{"compound": "gas-phase reaction Cu(P(CH3)3)Cp → Cu(P(CH3)3) + Cp", "method": "PBE0-D3(BJ)", "remark": "not checked against measurements", "molar enthalpy of reaction at 298 K [kJ mol⁻¹]": 348.0, "entropy change on reaction at a temperature of 298 K and a pressure of 1 bar [J/(mol K)]": 211}
{"compound": "amorphous In-Ga-Zn oxide (In:Ga:Zn = 4:1:1)", "system": "Zn atom (bonded to 4 O; 2.70 Å from the defect) at interstitial H (charge -1; as H on metal; nearest metals Zn at 1.7 Å, Ga at 1.7 Å, Zn at 2.3 Å, Zn at 2.7 Å and Ga at 3.1 Å)", "method": "r²SCAN", "remark": "not checked against measurements; a learned potential made the glass; usually not the lowest form at this charge; without the cell's charged background, about 0.2 eV higher per unit of positive charge; with the core hole its sign may differ", "Zn 1s BE shift (initial state only) vs. mean Zn BE of the defect-free film [eV]": -0.26, "Zn 1s binding energy shift without final-state effects, relative to the same atom in the absence of the defect [eV]": 0.02}
{"compound": "α-cristobalite SiO2(101) slab with single (Q3) silanols at a coverage of 4.9 nm⁻²", "system": "Al atom (in C4H9AlO; bonded to O and C, and to 2 O of the surface) of the adsorbed product of the step O-AlMe(OiPr)* + H → O-Al(OiPr)(CH2)* + H2 (earlier: AlMe2(OiPr) monomer binds at O-H and loses Me as CH4), adsorbed at a surface density of 0.61 × 10¹⁴ per cm²", "method": "PBEsol ΔSCF on r2SCAN+rVV10 geometries", "remark": "its lab check passed, but had no case like this; its calibration, in a metal, may not carry over; the product may have lower forms", "Al 2p3/2 XPS binding energy referred to the vacuum level of the surface before adsorption and calibrated to a single measured peak [eV]": 79.43}
{"compound": "amorphous mixed oxide of indium, gallium and zinc in the atomic proportions 4:2:3", "system": "In atom (neighbours O at 2.03, 2.14, 2.14 and 2.23 Å; H at 1.86 Å; nearest metal Ga at 3.12 Å; 1.86 Å from the defect) at an O vacancy holding one H (charge +1; as H on metal; the missing O was bonded to 3 In; nearest metals In at 2.0 Å, In at 2.2 Å, In at 2.2 Å, Ga at 3.0 Å and Zn at 3.1 Å)", "method": "r²SCAN", "remark": "not checked against measurements; a learned potential made the glass; without the cell's charged background, about 0.2 eV higher per unit of positive charge; with the core hole its sign may differ", "In 1s BE shift (initial state only) vs. mean In BE of the defect-free film [eV]": 0.25, "In 1s binding energy shift without final-state effects, relative to the same atom in the absence of the defect [eV]": 0.57}
{"compound": "polar orthorhombic (Pca21) ZrO2 with Dy on 18.8% of the cation sites and compensating vacancies on 4.69% of the O sites", "system": "0 GPa, Zr26Dy6O61 quasirandom supercell, single configuration", "method": "PBEsol", "remark": "not checked against measurements; the polar phase is strongly distorted; a more distorted form of the stress-free polar phase is lower", "arithmetic mean of the Voigt and Reuss bulk moduli [GPa]": 190, "VRH shear modulus [GPa]": 77}
{"compound": "one Ti atom on suspended graphene bearing a triple-vacancy defect", "method": "rev-vdW-DF2 on r2SCAN+rVV10 geometries", "remark": "the same calculation in r2SCAN+rVV10 missed its lab check", "binding energy at the global-minimum site with respect to the free atom, positive if bound [eV]": 8.30, "energy of the most strongly bound site measured from the adatom state on the pristine sheet [eV]": -6.54}
{"compound": "B-Ta2O5", "space_group": "C2/c", "system": "Y on Ta's site", "method": "r²SCAN", "number of unpaired electrons per defect of charge 0": 0.0, "number of unpaired electrons per defect of charge -1": 1, "number of unpaired electrons per defect of charge -2": 0.0}
{"compound": "Zn-Ti co-doped wurtzite GaN with 25% Zn and 25% Ti on the cation sites", "system": "zero stress, one Ga24Zn12Ti12N48 SQS supercell, coherent switching path through the planar layered-hexagonal structure", "method": "r2SCAN+rVV10", "remark": "not checked against measurements", "ferroelectric switching energy barrier [meV per formula unit]": 227.5, "energy of the switched state referenced to the as-built state, dopants staying on the same sites [meV per formula unit]": 10.0, "switched charge density along c divided by two (P_s) [μC cm⁻²]": 127.4}
{"compound": "pristine Mo(110)", "system": "full inhibitor layer of chlorotrimethylsilane (bound by SiMe3Cl → SiC3H9* + Cl*), 1.54 nm² supercell, coverage of 2.0 molecules/nm²", "method": "r2SCAN+rVV10", "remark": "this method missed its lab check on layers' densities and losses; its electronic state is in doubt", "average reaction energy per molecule [eV]": -2.65, "reaction energy for refilling the vacancy left by the most weakly bound molecule [eV]": -2.66}
{"compound": "HfCp2Me2 adsorbed on diamond(100)-(2×1), with one H on each dimer atom", "system": "coverage 0.99 × 10¹⁴ cm⁻², molecular state", "method": "r2SCAN+rVV10", "shortest nonbonded H···H distance between adsorbate and surface [Å]": 2.15}
{"compound": "pristine Ru(0001)", "system": "(cyclopentadienyl)tris(dimethylamido)hafnium adsorbed on a full inhibitor layer of ethanethiol (bound by EtSH → C2H5S* + ½ H2; 6.3 per nm²), surface cell area 1.57 nm²", "method": "rev-vdW-DF2//r2SCAN+rVV10", "remark": "not checked against measurements", "molecular adsorption energy, E(surface + molecule) − E(surface) − E(molecule) [eV]": -0.54}
{"compound": "alpha-Si3N4", "system": "Na replacing Si (Na_Si), substitutional on Wyckoff letter c (multiplicity 6), nitrogen coordination number 4, mean neighbour distance 1.74 Å", "method": "DD-RSH-CAM", "remark": "this charge state isn't settled", "nearest-neighbour Na–N distance, charge state +3 [Å]": 2.32, "off-center displacement of Na (charge state +3) [Å]": 2.79, "nearest-neighbour Na–N distance, charge state 0 [Å]": 2.27, "off-center displacement of Na (charge state 0) [Å]": 2.08, "nearest-neighbour Na–N distance, charge state -1 [Å]": 2.23, "off-center displacement of Na (charge state -1) [Å]": 1.92}
{"compound": "amorphous In-Ga-Zn oxide (In:Ga:Zn = 2:2:1)", "system": "In atom (with a share of the trapped electrons; neighbours O at 2.17, 2.18, 2.20 and 2.25 Å; nearest metal Ga at 2.64 Å; 2.79 Å from the defect) at interstitial H (charge -1; as a hydroxyl; nearest metals Ga at 2.7 Å, In at 2.7 Å, In at 2.8 Å, In at 2.9 Å and In at 3.1 Å)", "method": "r²SCAN", "remark": "such values missed their lab check, which had only other elements; a learned potential made the glass; metals trap two of the electrons, and in HSE06 such forms are almost never as stable as charge +1", "C_Q(¹¹⁵In) [MHz]": -283, "EFG asymmetry parameter η": 0.86}
{"compound": "gaseous Hf(CH2Ph)Cl3", "system": "name: (benzyl)trichlorohafnium", "method": "ωB97X-D3(BJ)", "zero point energy (ZPE) [eV]": 3.324}
{"compound": "diffusion of the Si vacancy along the Σ3 (111)[1-10] symmetric tilt grain boundary in fluorite NiSi2", "method": "RPBE", "remark": "not checked against measurements", "[1-10] migration barrier [eV]": 1.04, "[11-2] migration barrier [eV]": 1.04, "lowest-direction migration energy relative to bulk [eV]": -0.16, "migration barrier in the easiest direction minus the bulk's, plus the segregation energy [eV]": 0.46}
{"compound": "amorphous InGaZnO4", "system": "O atom (bonded to 1 In, 1 Ga and 2 Zn; 3.07 Å from the defect) at interstitial H (charge +1; as a hydroxyl; nearest metals Ga at 2.4 Å, Zn at 2.4 Å, Zn at 2.5 Å, Zn at 2.8 Å and Ga at 2.9 Å)", "method": "HSE06 on r2SCAN geometries", "remark": "such values missed their lab check; a learned potential made the glass; the sign means little, as η is near 1", "C_Q(¹⁷O) [MHz]": -3.23}
{"compound": "SiH3(NMe2) adsorbed on fluorinated monoclinic HfO2(001), with 7.6 bridging F per nm²", "system": "coverage 0.95 × 10¹⁴ cm⁻², molecular state", "method": "rev-vdW-DF2//r2SCAN+rVV10", "remark": "not checked against measurements; one of several forms of this termination; the surface is metastable, as it has a lower form; at best metastable, as a reacted form is lower in r2SCAN+rVV10", "adsorption energy (negative if bound) [eV]": -1.11}
{"compound": "interstitial H near the interface of pseudomorphic Ge on Si(001)", "system": "2.7 Å into the Si from interface 1, bonded to 1 Ge + 1 Si at charge +1, bonded to 1 Si at charge -1", "method": "r²SCAN", "remark": "one site in one model; its depth differs with its charge; the same calculation in HSE06 missed its lab check", "effective correlation energy U_eff at charge state 0 [eV]": -0.39}
{"compound": "(001)-oriented polar orthorhombic Hf0.5Zr0.5O2 (space group Pca2_1) between short-circuited (110)-oriented tungsten electrodes", "system": "8 cation monolayers of ordered alloy strained -2% biaxially, misfit taken up by straining the bcc W, atomically abrupt interfaces, no domain walls, polarization referred to the cubic fluorite structure", "method": "r2SCAN+rVV10", "remark": "not checked against measurements", "polarisation perpendicular to the film for its central atomic structure at E = 0, relative to Fm-3m fluorite [μC cm⁻²]": 63.6, "mid-film electric displacement [μC cm⁻²]": 64.2, "ε_zz at the film center (relative to bulk at the same in-plane lattice) [%]": -0.1, "avg. out-of-plane polar cation–anion offset (bulk) [Å]": 0.30}
{"compound": "elementary step cyclo[CH(SiCl2)CHCHCHCH]_ads → cyclo[CH(SiCl)CHCHCHCH]_ads + Cl_ads at the Si-terminated TaSi2(10-12) surface", "method": "harmonic transition-state theory on r2SCAN+rVV10//rev-vdW-DF2", "remark": "the same calculation in rev-vdW-DF2 missed its lab check on barriers", "log10 k_fwd (s⁻¹) at 200 °C": 9.6, "log10 k_fwd (s⁻¹) at 300 °C": 10.2, "log10 k_fwd (s⁻¹) at 400 °C": 10.6, "log10(k_rev/s⁻¹) at 300 °C, per site at unit coverages": 7.9}
{"compound": "Au", "space_group": "Fm-3m", "system": "Cu migration by the vacancy mechanism, path: the lowest for long-range travel, on Au's site, paired with a vacancy of Au", "method": "RPBE", "migration energy [eV]": 0.49}
{"compound": "dissociative attachment process e + GeHCl2 → Cl⁻ + GeHCl in the gas phase", "method": "ωB97M-V//ωB97X-D3(BJ)", "remark": "not checked against measurements", "thermodynamic threshold (T = 0 K) [eV]": -1.05}
{"compound": "W(110) with an adlayer of Si atoms", "system": "supercell area of 1.14 nm²", "method": "optB88-vdW//rev-vdW-DF2", "remark": "lies above a mixture of thinner and denser layers in rev-vdW-DF2", "average formation energy per adsorbed species at 7.9 per square nanometre, relative to SiH4 and H2 in the gas phase [eV]": -1.00}
{"compound": "6-atom Rh cluster on the hydroxylated α-Al2O3(0001) surface (bridging OH density 15.3 nm⁻²)", "system": "most stable structure located, not reacted with the substrate", "method": "PBEsol", "remark": "the same calculation in r2SCAN+rVV10 missed its lab check", "energy gain per atom on clustering of isolated adatoms (positive if clustering is favorable) [eV]": 2.44, "single-atom removal energy, referenced to an isolated adatom on the surface [eV]": 3.01, "energy per atom relative to the bulk metal [eV]": 2.69, "per-atom atomization energy of the supported cluster, to free atoms and the bare surface [eV]": 3.98, "energy cost of dividing into two surface-bound clusters with 4 and 2 atoms [eV]": 4.54, "energy cost of dividing into two surface-bound clusters with 3 and 3 atoms [eV]": 4.63}